Computed values

Crystal	Space group	Theory	Shear modulus (VRH average) [GPa]	E_Hill [GPa]	C11 [GPa]	C12 [GPa]	C13 [GPa]	C33 [GPa]
HfPd₂In	#123	MACE-MPA-0 (machine-learned potential)	36.05	95.93	150.3	100.2	68.54	104.9